Calculated properties

[r²SCAN] Ta2PdPt (space group Cmmm, no. 65): absorptive part of the interband relative permittivity at 0.5 eV = 38, absorptive part of the interband relative permittivity at 0.75 eV = 31, absorptive part of the interband relative permittivity at 1 eV = 34, absorptive part of the interband relative permittivity at 1.25 eV = 35, absorptive part of the interband relative permittivity at 1.5 eV = 35, absorptive part of the interband relative permittivity at 2 eV = 23
[r²SCAN] TaNb4Al (space group C2/m, no. 12): absorptive part of the interband relative permittivity at 3 eV = 16, absorptive part of the interband relative permittivity at 5 eV = 13